According to HSE06, the Zn-Hf pair (Zn$_{\mathrm{Al}}$–Hf$_{\mathrm{Al}}$) in α-alumina (charge -1, spin 1/2, about C1 symmetry, nucleus: Al with 6 O at 1.78 to 2.01 Å, 3.63 Å from the atom with the most spin) has a quadrupole coupling eQVzz/h of ²⁷Al of -6.77 MHz, a field-gradient asymmetry η of 0.36, a net spin on the atom (in its Voronoi cell) of 0.006 electrons, a net s spin on the atom (in its PAW sphere) of 0.003 electrons, a net p spin on the atom (in its PAW sphere) of 0.002 electrons and a net d spin on the atom (in its PAW sphere) of 0.001 electrons.

According to DD-PBE0 on HSE06 geometries, the Li-C pair (Li$_{\mathrm{Al}}$–C$_{\mathrm{N}}$) in w-aluminum nitride (charge 0, spin 1/2, about Cs symmetry, nucleus: Al with 3 N at 1.87 to 1.89 Å and 1 C at 2.21 Å, 2.21 Å from the atom with the most spin, mean of 2 alike) (remark: this charge is never the stable one) has a quadrupole coupling eQVzz/h of ²⁷Al of 13.1 MHz and a net spin on the atom (in its Voronoi cell) of 0.052 electrons.